Simulation summary

Within G₀W₀@r2SCAN, cubic zirconium oxide sulfide is found to have an offset of the lowest direct bandgap above the fundamental bandgap in one-shot GW before excitonic corrections of 0.69 eV. Within G₀W₀@r2SCAN, Be₆SiO₈ (space group Cmc2₁) is found to have an offset of the lowest direct bandgap above the fundamental bandgap in one-shot GW before excitonic corrections of 0.00 eV. Within G₀W₀@r2SCAN, YMg₅Al₉C₁₀ (space group P1) is found to have an offset of the lowest direct bandgap above the fundamental bandgap in one-shot GW before excitonic corrections of 0.04 eV. Within G₀W₀@r2SCAN, CaHgTi₂O₆ (space group P4₂/nmc) is found to have an offset of the lowest direct bandgap above the fundamental bandgap in one-shot GW before excitonic corrections of 0.00 eV.